Simulation summary

Ti2VS2Se4 (space group P3m1), +1.5% uniaxial strain along [1-100], other dimensions held | DFT-LDA | net moment: 0.10 μB per atom
SiGe2N4 (space group P21/m), at 8 GPa | HSE06@PBE | calculated band gap: 4.86 eV
SnGe4Si (space group P3m1, #156) | MACE-MPA-0 (machine-learned potential) | bulk modulus: 67 GPa
Zn3In2Te6 (space group P3m1, #156) | SevenNet-l3i5+D3(BJ) (machine-learned potential) | lowest optical phonon at the zone centre (negative if imaginary): 12.59 cm⁻¹